the study of adsorption in HSE06 (starting from r2SCAN's structures) gives the (100) surface of tetragonal Ti2ON [I41/amd, #141] an adsorption energy of H by HSE06 of -0.27 eV.
the study of adsorption in HSE06 (starting from r2SCAN's structures) predicts that the (0001) surface of trigonal Sc2Ti2Cu2C3 [P-3m1, #164] has an adsorption energy of H by HSE06 of -0.11 eV.